First-principles data

HSE06 gives Tl substituting for Cd in stannite Cu2CdSnS4 in I-42m (1 in 4) a calculated energy gap between occupied and unoccupied states of 0.000 eV.
r2SCAN+rVV10 predicts that a neutral zinc-on-magnesium antisite defect (next to 2 Ba, 9 Mg and 1 Zn) in BaMg<sub>11</sub>Zn in P-1 (26-atom cell, from the pure elements) (remark: doubtful: it includes the strain energy of another functional's geometry) has an energy of formation of 0.04 eV.